With r²SCAN on HSE06 geometries, we obtain for an Al substitutional on Si paired with a vanadium substitutional on Si in 4H-silicon carbide (4H polytype, charge -1, spin 1/2, on the hexagonal site of Si and the quasi-cubic site of Si, about Cs symmetry, nucleus: C with 3 Si at 1.86 to 1.88 Å and 1 V at 1.98 Å, 1.98 Å from the atom with the most spin) a site spin magnetisation (Voronoi-cell integration) of -0.008 electrons.
With r²SCAN on HSE06 geometries, we obtain for a C substitutional on O paired with a Sc substitutional on Hf in monoclinic hafnia (charge 0, spin 1/2, on the O site with 3 Hf at a mean 2.08 Å, about C1 symmetry, nucleus: O with 4 Hf at 2.11 to 2.27 Å, 2.55 Å from the atom with the most spin) a site spin magnetisation (Voronoi-cell integration) of 0.031 electrons.
Calculations on an Al substitutional on Y paired with a N substitutional on O in cubic yttria (charge +2, spin 1/2, on the Y site with 6 O at a mean 2.28 Å, about C1 symmetry, nucleus: Y with 6 O at 2.19 to 2.54 Å, 3.47 Å from the atom with the most spin) with HSE yield a site spin magnetisation (Voronoi-cell integration) of 0.004 electrons, a s contribution to the site's PAW-sphere spin magnetisation of 0.001 electrons, a p-orbital spin population in the atom's PAW sphere of 0.004 electrons, a d-orbital spin population in the atom's PAW sphere of 0.002 electrons and a f-projected spin magnetization within the atom's PAW sphere of 0.001 electrons.
Calculations on an In substitutional on Sn paired with a N substitutional on O in rutile stannic oxide (P4_2/mnm) (charge +3, spin 1/2, about C1 symmetry, nucleus: Sn with 6 O at 2.01 to 2.16 Å, 3.18 Å from the atom with the most spin) with PBEsol on HSE06 geometries yield a site spin magnetisation (Voronoi-cell integration) of 0.001 electrons.
With r²SCAN on HSE06 geometries, we obtain for Hf on Al's site next to Li on Al's site in wurtzite AlN (P63mc) (charge 0, spin 1/2, about C1 symmetry, nucleus: Hf with 5 N at 1.97 to 2.81 Å, part of the defect, 4.45 Å from the atom with the most spin) a site spin magnetisation (Voronoi-cell integration) of 0.002 electrons.
Calculations on a substitutional B atom paired with a substitutional B atom in cubic diamond (carbon) (charge -1, spin 1/2, about D3d symmetry, nucleus: C with 4 C at 1.53 to 1.54 Å, 3.81 Å from the atom with the most spin, mean of 6 alike) with r²SCAN on HSE06 geometries yield a site spin magnetisation (Voronoi-cell integration) of 0.006 electrons.
With PBEsol on HSE06 geometries, we obtain for Si on Hf's site next to interstitial H in HfZrO4 (Pc) (polar orthorhombic phase, Hf and Zr in alternate (001) planes, charge 0, spin 1/2, about C1 symmetry, nucleus: Hf with 7 O at 2.09 to 2.28 Å, 3.17 Å from the atom with the most spin) (remark: this charge is never the stable one) a site spin magnetisation (Voronoi-cell integration) of 0.004 electrons.
Calculations on a Fe substitutional on Hf in zircon-type hafnium orthosilicate (charge 0, spin 3, about C1 symmetry, nucleus: O with 1 Si at 1.63 Å, 1 Fe at 2.11 Å and 1 Hf at 2.26 Å, 2.11 Å from the atom with the most spin) with r²SCAN on HSE06 geometries (remark: the ground state is unsure) yield a site spin magnetisation (Voronoi-cell integration) of 0.106 electrons.
With PBEsol on HSE06 geometries, we obtain for S on Si's site next to interstitial Ni in diamond cubic Si (Fd-3m) (charge +1, spin 1/2, about C1 symmetry, nucleus: Si with 4 Si at 2.34 to 2.35 Å, 5.23 Å from the atom with the most spin) a site spin magnetisation (Voronoi-cell integration) of 0.013 electrons.
With PBEsol on HSE06 geometries, we obtain for an Ir substitutional on Si in beta-silicon nitride (charge 0, spin 1/2, about Cs symmetry, nucleus: Si with 4 N at 1.69 to 1.74 Å, 3.13 Å from the atom with the most spin, mean of 2 alike) a site spin magnetisation (Voronoi-cell integration) of 0.013 electrons.
With r²SCAN on HSE06 geometries, we obtain for a Cr substitutional on Ga in 3C-gallium(III) phosphide (charge -2, spin 5/2, about Td symmetry, nucleus: P with 4 Ga at 2.35 to 2.37 Å, 5.97 Å from the atom with the most spin, mean of 12 alike) a site spin magnetisation (Voronoi-cell integration) of 0.014 electrons.
Calculations on a Tc substitutional on Si in α-quartz silicon dioxide (P3_221) (charge 0, spin 1/2, about C2 symmetry, nucleus: Tc with 4 O at 1.85 to 1.86 Å, part of the defect and with the most spin) with PBEsol on HSE06 geometries (remark: the ground state is unsure) yield a site spin magnetisation (Voronoi-cell integration) of 0.707 electrons.